First-principles data

An O atom (neighbours Ga at 1.81 Å (which has 4 O), Ga at 1.86 Å (5 O), Ga at 2.29 Å (4 O); 2.44 Å from the defect) at interstitial H (charge -1; as H on metal; nearest metals Zn at 1.7 Å, Ga at 1.7 Å, Zn at 3.1 Å, Ga at 3.2 Å and Zn at 3.2 Å) in amorphous Ga-Zn mixed oxide with a molar Ga-to-Zn ratio of 5:1 was studied in r²SCAN ΔSCF (remark: not checked against measurements; a learned potential made the glass; usually not the lowest form at this charge; includes a lasting rearrangement of the glass; without the cell's charged background, about 0.2 eV higher per unit of positive charge), where its O 1s binding energy relative to the average for oxygen in the defect-free film equals -0.55 eV.

Within r²SCAN+rVV10, polar orthorhombic (Pca21) HfO2 with Be on 3.12% of the cation sites and compensating vacancies on 1.56% of the O sites ((111) film at 0% biaxial strain, one quasi-random Hf31BeO63 cell, single domain, axis 1 the long one and 3 along the polarization as counted from fluorite) (remark: not checked against measurements) is found to have a clamped-film piezoelectric coefficient d33,f along the film normal of -1.65 pm/V.